DFT results

Formula  Symmetry  Case  Functional  Remark  Result
trigonal KRhS2  P-3m1  -  MACE-MPA-0 (machine-learned potential)  without LO-TO splitting  highest-frequency Γ mode without LO–TO splitting 305 cm-1
tetragonal ordered ZnSn0.5Ge0.5P2  I-4  -  r²SCAN+rVV10  -  formation energy -0.3 eV atom⁻¹
monoclinic Sc3BrCl2I6  Cm  -  r²SCAN+D3(BJ)  -  maximum phonon frequency at Γ (simulation cell) 429.7 cm-1; ΔE_mix vs. Cm ScBrI2 and Cm ScClI2 0.078 meV/atom
rhombohedral ScAlO3  R-3  -  LDA  doubtful  hole eff. mass (directional harmonic avg.) 1.969 mₑ
monoclinic ordered Pb2CdS1.5Se1.5  C2/m  -  MACE-MPA-0 (machine-learned potential)  -  GH 19.30 GPa; modulus of elasticity (Hill average) 50.60 GPa; Poisson's ratio (Hill) 0.311; isotropic aggregate VP 3.118 km/s; polycrystalline transverse sound velocity 1.633 km/s; ΘD (elastic) 182.4 K
ZrSSe  P21/m  +1.5% biaxial strain in the (100) plane  QSGW  -  calculated minimum direct band gap 2.054 eV
monoclinic CuTi2Sb2P  Cm  -  PBEsol  -  incompressibility 115 GPa
tetragonal HfAlSe  P4/nmm  -  vdW-DF3-opt2  -  V/N 19 Å³/atom